Simulation summary

| formula | case | functional | remark | ΔE of the passivation reaction with N₂ molecules as reference, E_F = midgap of a-InGaZnO₄ (ΔE < 0 exothermic) [eV] | passivation energy relative to NH₃ less 3/2 H₂, E_F at midgap of amorphous InGaZnO₄ (negative if exothermic) [eV] |
|---|---|---|---|---|---|
| O vacancy with added N near the amorphous SiO₂/amorphous InGaZnO₄ interface | 2.2 Å from interface 1 on the amorphous InGaZnO₄ side | HISS | one site in one model; a lower structure may be missing; a nearby site is lower; a lower state of another sort isn't counted; includes a wider rearrangement of the stack; an unsure charge correction; not checked against measurements | 1.91 | 3.14 |